{"compound": "Pb2ZrTiO6", "space_group": "R3m", "method": "HSE06", "calculated band gap [eV]": 3.88}
{"compound": "Ag5 Na1 O9 Si3", "space_group": "No. 14", "method": "HSE06", "calculated band gap [eV]": 2.59}